First-principles data

adsorbate-free GaAs(110) at an in-plane lattice strain of −1.5%, reaction PH3(g) → PH2* + H* (dissociative adsorption; PH2 goes to the Ga atom and H to the As atom) at two bonded surface atoms (bare Ga and bare As), surface supercell of 1.31 nm² / r2SCAN+rVV10 / d(P-Ga) of the new bond, product: 2.33 angstrom / d(H-As) of the new bond, product: 1.51 angstrom